Task: estimate the PBE+D3(BJ) result for Cd6S5Se (P3m1).
Answer: mh* (harmonic average over directions) 0.354 m₀

Q: What does DFT (PBE) give for orthorhombic Sn2AgPd5 (Pmm2, No. 25) (at 2.5 GPa)?
A: The density of states at the Fermi energy is 0.402 states/eV per atom.